[rev-vdW-DF2] Cu₂AgNi in I4/mmm, neutral hydrogen interstitial (Hᵢ), 32-site supercell: density of states within about 0.4 eV of the Fermi level = 0.550 states/eV per atom
[HSE06] MgNbCo2, (110) film, about 11 Å thick, with Ga for the outermost Mg: density of states within about 0.2 eV of the Fermi level = 0.360 states/eV per atom, spin polarisation near the Fermi level = 14.84 %, largest spin moment on one atom = 1.702 μB
[GLLB-SC] Ge₂SeTe in Pmc2₁: calculated smallest direct gap = 1.221 eV
[r2SCAN] BeMgSi₂As₂P₂ in C2: volume = 19.9 Å³ per atom